Simulation summary

Calculations on N substituting for C in Zr4C2O (space group P-1) (1 in 10) with r2SCAN meta-GGA yield a near-Fermi-level density of states (DOS, window half-width ≈ 0.4 eV) of 0.336 states/eV per atom.
Calculations on a neutral O vacancy in GdSnO (space group P4/nmm) (24-atom cell) with HSE06 hybrid DFT (remark: doubtful) yield a near-Fermi-level density of states (DOS, window half-width ≈ 0.4 eV) of 0.199 states/eV per atom and a M_tot per cell of 57.15 Bohr magnetons.
With r2SCAN meta-GGA, we obtain for the (11-20) surface plane of rhombohedral Cd₃ZnSTe₃ (space group R3m) (11.0 Å thick) a surface energy γ of 0.3 J m-2.
With DFT (PBEsol), we obtain for the (11-20) surface plane of trigonal NdAl₂Ge₂ (space group P-3m1) (4.2 Å thick) a spin polarization near the Fermi level of 77.29 % and a maximum atom-resolved spin moment of 3.401 Bohr magnetons.
Calculations on Zr substituting for Nb (next to 12 Co, 1 Nb and 3 W) in TaNb2WCo8 (space group P3m1) (1 in 6) with HSE06 hybrid DFT yield a near-Fermi-level density of states (DOS, window half-width ≈ 0.4 eV) of 0.792 states/eV per atom.
With DFT (PBEsol), we obtain for a neutral Fe vacancy (8-fold site) in Ti3Fe4Ga (space group P4/mmm) (32-atom cell) (remark: doubtful: a label or description may not fit the structure that was computed) a near-Fermi-level density of states (DOS, window half-width ≈ 0.4 eV) of 0.551 states/eV per atom.
With HSE06 hybrid DFT, we obtain for the (101) surface of Rh5Zn4Si (space group P4/mmm) (5.8 Å film) a near-Fermi-level density of states (DOS, window half-width ≈ 0.2 eV) of 0.410 states/eV per atom.
With DFT (PBEsol), we obtain for a neutral H interstitial in monoclinic PtPd₅ (space group C2/m) (36-atom host supercell) a near-Fermi-level density of states (DOS, window half-width ≈ 0.4 eV) of 1.623 states/eV per atom.
Calculations on Mn3CoFe6Ni6 (space group I4mm) with DFT (PBEsol) yield a ΔEf of 0.1 eV atom⁻¹.
Calculations on the (11-20) surface plane of rhombohedral LuTlPo₂ (space group R-3m) (4.4 Å thick) with HSE06 hybrid DFT yield a surface energy γ of 0.3 J m-2.
Calculations on the (100) surface of YPt5Al2 (space group I4/mmm) (10.2 Å film) with r²SCAN+SOC yield a near-Fermi-level density of states (DOS, window half-width ≈ 0.2 eV) of 0.386 states/eV per atom.
Calculations on a (100) film of FeIrB (about 8 Å thick (on the ordered crystal's own axes)) with DFT (PBEsol) yield a net magnetization of 0.8 μB per atom.
Calculations on the (110) surface plane of tetragonal MgHfZrZn (space group P4mm) (6.5 Å thick) with HISS+SOC (remark: doubtful: it includes the strain energy of another functional's geometry) yield a surface energy γ of 1.6 J m-2.
With DFT-LDA, we obtain for Cd substituting for Mg in MgHfZn2 (space group Fm-3m) (1 in 8) a near-Fermi-level density of states (DOS, window half-width ≈ 0.4 eV) of 0.343 states/eV per atom.
With vdW-DF-cx, we obtain for MnRuBi3P (space group Pm) (remark: not the ground state; doubtful: it includes the strain energy of another functional's geometry) an energy relative to the composition-weighted average of MnRuP₄ and MnRuBi₄ in their P2/m forms of 114.3 meV per atom.
Calculations on the (110) surface plane of L10 VRh (21.0 Å thick) with r²SCAN+rVV10 yield a surface energy γ of 3.1 J m-2.
With DFT-LDA, we obtain for the (100) surface plane of monoclinic Mn₂Fe₃ (space group C2/m) (5.7 Å thick) a near-Fermi-level density of states (DOS, window half-width ≈ 0.2 eV) of 1.446 states/eV per atom, a spin polarization near the Fermi level of 22.73 % and a maximum atom-resolved spin moment of 2.934 Bohr magnetons.
With r2SCAN meta-GGA, we obtain for Ga substituting for Zn (8-fold site) in hexagonal YNiZn₄ (space group P-6m2) (4.17% Ga doping) an a-axis length of 5.134 angstrom, a c lattice constant of 4.148 angstrom, an average distance from the dopant site to its 8 nearest neighbors of 2.575 angstrom and a lattice volume change on a per-atom basis of 0.128 %.
Calculations on the (100) surface plane of orthorhombic PbHg₄Se₅ (space group Imm2) (4.4 Å thick) with DFT-LDA yield a calculated direct gap Eg,dir of 1.849 eV.
With DFT (PBEsol), we obtain for CdSbP (space group C2) a lowest Γ-point phonon frequency excluding acoustic modes (imaginary reported as negative) of 45.27 cm⁻¹.
With r2SCAN meta-GGA, we obtain for F substituting for O (site 1 of 11) in Magnéli phase Ti₆O₁₁ (1 out of 22) an a-axis length of 5.586 angstrom, a b-axis lattice constant of 7.165 angstrom, a c lattice constant of 9.707 angstrom, an average distance from the dopant site to its 4 nearest neighbors of 2.210 angstrom and a lattice volume change on a per-atom basis of 0.930 %.
With PBEsol+SOC, we obtain for the (001) surface plane of monoclinic Ni₂PtF₈ (space group C2/m) (4.2 Å thick) (remark: not the ground state) a net magnetization of 0.4 μB per atom.
Calculations on the (100) surface plane of tetragonal Sr₄PbS₅ (space group I4/mmm) (6.3 Å thick) with GAM yield a conduction band minimum below the vacuum level of 3.7 eV.
Calculations on the (10-10) surface plane of hexagonal Y₂Pt₃Cu (space group P6₃/mmc) (14.1 Å thick) with BEEF-vdW yield a work function Φ of 3.6 eV.